Task: estimate the r²SCAN+rVV10 result for P4/mbm V3B2(100) on P-4m2 CdZnTe2(100) [zincblende (110)] (remark: this method failed a lab check: work of separation).
Answer: work per unit area to separate the interface into two free surfaces 1.91 J/m2

Task: estimate the r²SCAN+rVV10 result for P63mc AlN(10-10) on P42/nmc HfO2(001), fit 4.
Answer: work per unit area to separate the interface into two free surfaces 2.49 J/m2, smallest cross-interface atomic separation 1.77 Å and interfacial dipole energy -0.598 eV

Q: What does r²SCAN+rVV10 give for CoSi(100) [P2₁3]/WC(10-10) [P-6m2], lattice match 2?
A: The work per unit area to separate the interface into two free surfaces is 3.56 J/m2, the smallest cross-interface atomic separation is 1.82 Å and the contact potential is -0.916 eV.

Task: estimate the r²SCAN+rVV10 result for GaGeTe(0001) [R-3m]/InP(111)A [F-43m], lattice match 2.
Answer: work per unit area to separate the interface into two free surfaces 0.378 J/m2, smallest cross-interface atomic separation 3.23 Å and interfacial dipole energy -0.422 eV

Task: estimate the r²SCAN+rVV10 result for Pnnm FeAs2(010) on Pnma ScAlO3(001).
Answer: work per unit area to separate the interface into two free surfaces 1.22 J/m2, smallest cross-interface atomic separation 1.92 Å and interfacial dipole energy 0.603 eV

Q: What does r²SCAN+rVV10 give for La₂O₃(0001) [P-3m1]/CuGaSe₂(101) [I-42d]?
A: The work per unit area to separate the interface into two free surfaces is 0.656 J/m2, the smallest cross-interface atomic separation is 1.84 Å and the interfacial dipole energy is -0.736 eV.

Q: What does r²SCAN+rVV10 give for P63/mmc V2AlC(0001) on I-42m Cu2CdSiTe4(001) (remark: this method failed a lab check: work of separation)?
A: The work per unit area to separate the interface into two free surfaces is 2.59 J/m2.

Q: What does r²SCAN+rVV10 give for SrS(100) [Fm-3m]/MgTa₂O₆(100) [P4₂/mnm]?
A: The work per unit area to separate the interface into two free surfaces is 0.547 J/m2, the smallest cross-interface atomic separation is 2.43 Å and the interfacial dipole energy is -1.48 eV.

Task: estimate the r²SCAN+rVV10 result for MgAl₂Se₄(0001) [R-3m]/Ca₂SnO₄(010) [Pbam].
Answer: work per unit area to separate the interface into two free surfaces 0.378 J/m2, smallest cross-interface atomic separation 3.12 Å and interfacial dipole energy -0.763 eV

Task: estimate the r²SCAN+rVV10 result for V₃Sn(111) [Pm-3n]/Cs₂ZrCl₆(111) [Fm-3m] (remark: this method failed a lab check: work of separation).
Answer: work per unit area to separate the interface into two free surfaces 0.870 J/m2

Task: estimate the r²SCAN+rVV10 result for Fm-3m NaF(100) on Cmce P(010).
Answer: work per unit area to separate the interface into two free surfaces 0.265 J/m2, smallest cross-interface atomic separation 3.16 Å and interfacial dipole energy -0.289 eV

Q: What does r²SCAN+rVV10 give for Ti₅Si₃(10-10) [P6₃/mcm]/Pd₁₆S₇(110) [I-43m]?
A: The work per unit area to separate the interface into two free surfaces is 4.41 J/m2, the smallest cross-interface atomic separation is 2.30 Å and the contact potential is -1.41 eV.